{"formula": "InPd2Sb", "case": "slab model of the (100) surface, slab thickness of about 8 Å, indexed in the ordered cell, In atoms nearest the surface replaced with Au", "xc": "PBE", "work function [eV]": 4.89}
{"formula": "S2Se2SnZr", "case": "2D sheet", "xc": "WC", "remark": "doubtful", "work function [eV]": 5.95}
{"formula": "InNi4Sb", "sg": "P-6m2, No. 187", "case": "(11-20)-oriented surface, film thickness 6.3 Å", "xc": "PBE", "work function [eV]": 4.56}
{"formula": "Si8TaW3", "sg": "Cmmm, No. 65", "case": "(010)-oriented surface, film thickness 11.8 Å", "xc": "PBEsol", "work function [eV]": 4.45}
{"formula": "YPtSb", "sg": "F-43m", "case": "(110) surface, 6.9 Å film", "xc": "r2SCAN", "remark": "doubtful", "work function [eV]": 3.67}
{"formula": "NbP (niobium monophosphide)", "sg": "I41md, No. 109", "case": "(110)-oriented surface, film thickness 7.0 Å", "xc": "r2SCAN", "work function [eV]": 3.91}
{"formula": "HfS2Se2Sn", "sg": "P2/m, No. 10", "case": "2D sheet, 1 monolayer", "xc": "PBE+D3(BJ)", "work function [eV]": 6.09}
{"formula": "TiSnS4", "sg": "C2/m", "case": "sheet, 1 layer", "xc": "PBE+D3(BJ)", "work function [eV]": 6.30}
{"formula": "FeSe4Ta", "sg": "Cm, No. 8", "case": "2D sheet, 4-layer-thick film", "xc": "LDA", "remark": "doubtful", "work function [eV]": 4.98}
{"formula": "MgPb", "sg": "C2/m", "case": "(001) surface, 16.1 Å film", "xc": "RPBE", "work function [eV]": 3.80}
{"formula": "N3Sc2Y", "sg": "I4/mmm, No. 139", "case": "(110)-oriented surface, film thickness 9.3 Å", "xc": "PBEsol", "work function [eV]": 3.26}
{"formula": "AuPd", "sg": "R-3m, No. 166", "case": "(11-20)-oriented surface, film thickness 8.5 Å", "xc": "r2SCAN", "work function [eV]": 5.04}